[r²SCAN] La6CoCu2 [P2_1/c, no. 14]: theoretical band-gap energy = 0.00 eV
[r2SCAN+rVV10] AuSn2Sb [R3m, no. 160]: theoretical band-gap energy = 0.00 eV
[HSE06] Li3VO4·6H2O [R3]: theoretical band-gap energy = 5.78 eV
[HSE06] SrYSe2F [P4/nmm, no. 129]: theoretical band-gap energy = 0.77 eV
[HSE06] CdMoPoO6 [P-42_1m, no. 113]: theoretical band-gap energy = 4.09 eV
[HSE06] Li2W(PO4)2 [P21/c]: theoretical band-gap energy = 1.97 eV
[HSE06] AgHgF3 [R3c, no. 161]: theoretical band-gap energy = 1.65 eV
[r²SCAN] ScAuGe [P-62m, no. 189]: theoretical band-gap energy = 0.00 eV
[HSE06] CaRuO4 [I4_1/amd, no. 141]: theoretical band-gap energy = 2.42 eV
[HSE06] Ba2ZnIrO6 [Fm-3m, no. 225]: theoretical band-gap energy = 1.80 eV
[r2SCAN+rVV10] CsRbK2OBr2 [I4mm, no. 107]: theoretical band-gap energy = 1.42 eV
[HSE06] spiroffite-type Co2Te3O8: theoretical band-gap energy = 4.04 eV
[HSE06] Li2AgAsS4 [I-42m]: theoretical band-gap energy = 2.55 eV
[r²SCAN] FePt5Cu2 [I4/mmm, no. 139]: theoretical band-gap energy = 0.00 eV
[HSE06] Cs2OsO2Cl4 [I4/mmm]: theoretical band-gap energy = 3.10 eV
[HSE06] Pb5Ge3O11 [P3]: theoretical band-gap energy = 3.53 eV [experimental value: band gap 3.2 eV (single crystal, approximate)]
[HSE06] Ba2GeS4 [Pnma, no. 62]: theoretical band-gap energy = 3.36 eV
[r2SCAN+U] KFe(SO5)(SO4) [P21/m]: theoretical band-gap energy = 1.65 eV
[HSE06] CsPbVS4 [P2_1/m, no. 11]: theoretical band-gap energy = 2.49 eV
[HSE06] Co2O3 [R-3c]: theoretical band-gap energy = 3.64 eV [experimental value: Co2O3 (phase not stated): band gap 1.8 eV (approximate value)]
[r²SCAN] CsRuOsO6 [Imma, no. 74]: theoretical band-gap energy = 0.00 eV
[HSE06] Y3CrSe6 [Pnnm, no. 58]: theoretical band-gap energy = 0.91 eV
[r2SCAN+rVV10] AcHTe [P-6m2, no. 187]: theoretical band-gap energy = 2.49 eV
[HSE06] Eu2FeVO6 [P2_1/c, no. 14]: theoretical band-gap energy = 0.00 eV